{"compound": "AuCuF6", "space_group": "R-3", "system": "+4.5% shear strain between [0001] and [11-20]", "method": "HLE17", "remark": "doubtful: the gap is so narrow that the bands may be crossed or inverted", "calculated minimum direct band gap [eV]": 0.364}
{"compound": "KNa2Au3Sb2", "space_group": "R-3m", "method": "SG4", "bulk modulus K [GPa]": 30}
{"compound": "Mg2Cd2S3Se", "space_group": "Cm", "method": "r2SCAN meta-GGA", "static k value": 8}
{"compound": "CdGePBi", "space_group": "I212121", "method": "r2SCAN meta-GGA", "lowest optical-branch frequency at the BZ center (negative for an imaginary mode) [cm^-1]": 36.14}
{"compound": "CaHN", "space_group": "I4mm", "system": "on the lattice of SrHN", "method": "r2SCAN+D3(BJ)", "remark": "without LO-TO splitting", "top zone-centre optical mode [cm^-1]": 3302}
{"compound": "Mg2Ga2O5", "space_group": "R3m", "method": "HSE12", "cell volume per atom [A^3/atom]": 11}
{"compound": "BrF3 (bromine(III) fluoride)", "space_group": "Cmc21", "method": "PBEsol+D3", "remark": "without LO-TO splitting", "top zone-centre optical mode [cm^-1]": 597}
{"compound": "SrGdO4", "space_group": "Cm", "method": "DFT (PBEsol)", "formation energy [eV atom⁻¹]": -2.4}